First-principles data

Formula & Case & Method & Remark & Result \\
\hline
Cl-decorated •Ge≡Ge_3 center in the near-interface region of a GeO2/Ge(001) stack & distance from interface 2 into the Ge: 1.4 Å & r2SCAN & one site in one model; the site was built around H, so may be tight; a lower structure may be missing; not checked against measurements & energy of passivation with Cl2 molecules as the source or sink of atoms (EF midway between the Ge VBM and CBM, negative if exothermic) -0.84 eV; energy of the passivation reaction consuming HCl and liberating 1/2 H2, for a Fermi level in the middle of the Ge gap (negative values exothermic) 0.13 eV \\
(V_N + Cl) near the interface of GaN(0001) with overlying Al2SiO5 & depth 1.5 Å in the GaN, Ga-polar (0001) face against Al2SiO5, interface 1 & HISS & one site in one model; the defect moves or rebonds away from this site; includes a wider rearrangement of the stack; not checked against measurements & energy of reaction for passivation, with the atomic chemical potential fixed by Cl2 molecules and EF at the centre of the GaN band gap (negative if energy is released) 0.10 eV; passivation energy E_pass (HCl in, 1/2 H2 out, negative = exothermic) at midgap Fermi level of GaN 1.12 eV \\